PBEsol predicts that B20 PtAl in P213 (remark: not checked against measurements) has a product ρλ of resistivity and mean free path (constant mean free path) of 36.9 ×10⁻¹⁶ Ω m².
B2GP-PLYP-D3(BJ)//ωB97X-D3(BJ) gives gaseous OsI4 (name: osmium tetraiodide) an electronic energy of the quintet relative to the singlet of 0.48 eV and an electronic energy of the triplet relative to the singlet of 0.42 eV.